formula; symmetry; system; functional; remark; result
silicon; -; Ga-vacancy complex, total magnetic moment 1 μB for q = 0 and 2 μB for q = -1; DD-r²SCAN + one-dimensional multiphonon theory with HSE06 coupling; "the spin is unsure; from an extrapolated curve; such values missed their lab check badly, and real capture can be far faster"; direct MPE electron capture cross section at 300 K (initial charge 0) 1.8e-17 cm²
IGZO; P2/m; Mn on the Ga site, ordered cations, spin moment of 3 μB in the +1 charge state and 4 μB in the 0 charge state; DD-r²SCAN + one-dimensional multiphonon theory with HSE06 coupling; "from an extrapolated curve; other routes probably dominate; such values missed their lab check badly, and real capture can be far faster"; hole capture cross-section σp at 300 K via direct multiphonon emission, defect charge q = 0 before capture 1.5e-17 cm²